First-principles data

According to r2SCAN+rVV10, SrAc2Se4 in I-42d has an Ac–Se nearest-neighbor distance of 3.14 angstrom and a Sr–Se nearest-neighbor distance of 3.14 angstrom.